Simulation summary

formula & space group & method & result \\
\hline
FePd₄Ni₄ & #139 & PET-OMat-S (machine-learned potential) & lowest optical phonon frequency at Γ (imaginary shown as negative) 99.19 1/cm \\
SrIrRhO₆ & #163 & r2SCAN meta-GGA & calculated density 6.352 g/cm³; mean nearest-neighbor separation 2.008 angstrom; a-axis length 5.253 angstrom; cell length c 10.47 angstrom \\
Pb₂Ge₃C & #156 & r2SCAN+SOC & density of states N(E) averaged over approximately EF ± 0.2 eV 0.164 states/eV per atom \\
NbZr₂Se₃Te₂S & #8 & r2SCAN+D3(BJ) & calculated density 5.679 g/cm³; mean nearest-neighbor separation 2.645 angstrom; a-axis length 14.23 angstrom; unit cell dimension b 3.722 angstrom; cell length c 9.358 angstrom; conventional-cell β 109.3 deg \\